First-principles data

Al₈C₂S₇O [Cm, No. 8], -0.75% biaxial strain in the (010) plane by PBEsol -> electron effective mass m* 0.32 mₑ
HfRuGa₂ [Cmcm, No. 63] by PBEsol+DMFT -> long-time d-shell moment in the paramagnet (maximum over sites) 0.100 Bohr magnetons, max. instantaneous d moment 1.470 Bohr magnetons, quasiparticle mass enhancement 1.077
hexagonal Ti₃Sn, +1.5% uniaxial strain along [0001], other dimensions held by r2SCAN -> strain energy 2.277 meV atom⁻¹, σ (uniaxial, tension positive) 3.347 GPa
NiAgCuAl [Pmmm, No. 47] by r2SCAN -> average volume per atom 13.1 Å³ per atom
ZrTa₂Fe₃ [P4/mmm, No. 123], spins ferromagnetic by LDA -> DOS near EF (about ±0.4 eV) 0.908 states/eV per atom, spin polarization near EF 37.14 %, largest local spin magnetic moment μ_spin 0.817 Bohr magnetons
YLu2Au3 [P4/mmm] by LAK (remark: doubtful: it includes the strain energy of another functional's geometry) -> formation energy from the elements -0.84 eV atom⁻¹
Zr₅SSe₉ [P3m1, No. 156], at 1.5 GPa by PET-OMAD-S+D3(BJ) (machine-learned potential) -> average volume per atom 21.7 Å³ per atom
V₈Ge [I4/mmm, No. 139] by r2SCAN -> DOS near EF (about ±0.2 eV) 1.218 states/eV per atom
Mn4N [Pm-3m], +1.6% uniaxial strain along [111], other dimensions held by r2SCAN (remark: doubtful) -> strain energy 1.939 meV atom⁻¹, σ (uniaxial, tension positive) 3.093 GPa
Ti₂I₅Br [Amm2, No. 38], +2% biaxial strain in the (001) plane by rev-vdW-DF2 -> average volume per atom 34.9 Å³ per atom
MoIrSi [P-62m] by PBEsol -> average volume per atom 14.1 Å³ per atom
BaMn₂Ge₂ [I4/mmm, No. 139], +2% biaxial strain in the (001) plane by LDA -> average volume per atom 19.7 Å³ per atom